Simulation summary

rMS-RPBEl gives the (0001) face of MnNiSe3 (space group R-3) (thickness t = 10.5 Å) (remark: doubtful) a total magnetic moment per atom of 0.59 μ_B/atom.

r2SCAN predicts that Hf5Fe4Al (space group P4/mmm) has a total magnetic moment per atom of 0.17 μ_B/atom.

r2SCAN+rVV10 predicts that the (101) face of SrCo2Sb2 (space group I4/mmm) (thickness t = 8.0 Å) has a total magnetic moment per atom of 0.68 μ_B/atom.

r2SCAN gives Cd2Mn3O8 (space group C2/m) (remark: not the ground state) a total magnetic moment per atom of 0.69 μ_B/atom.

WC gives the (110) face of arsenopyrite-type FeAsTe (thickness t = 8.2 Å) a total magnetic moment per atom of 0.59 μ_B/atom.

HSE06 gives the (110) face of Hf5MnFe4 (space group P4/mmm) (thickness t = 6.6 Å) a total magnetic moment per atom of 0.74 μ_B/atom.

r2SCAN gives the (001) face of NaCrF6 (space group Fm-3m) (thickness t = 8.1 Å) a total magnetic moment per atom of 0.12 μ_B/atom.

EV93 predicts that the (010) face of Li2NiO3 (space group C2/m) (thickness t = 8.4 Å) (remark: doubtful: the run may have ended in a false, metastable or unconverged electronic or spin state) has a total magnetic moment per atom of 0.29 μ_B/atom.

HSE06 predicts that LaCoNiP2 (space group I-4m2) has a total magnetic moment per atom of 0.39 μ_B/atom.

PBEsol predicts that the (10-10) surface of Fe2Co2PtNi (space group P-3m1) (14.0 Å film) has a total magnetic moment per atom of 1.65 μ_B/atom.

MS-B86bl gives Na3HoCl6 (space group P21/c) a total magnetic moment per atom of 0.40 μ_B/atom.

BLYP gives the (11-20) face of AlB2-type CrB2 (thickness t = 7.4 Å) a total magnetic moment per atom of 0.12 μ_B/atom.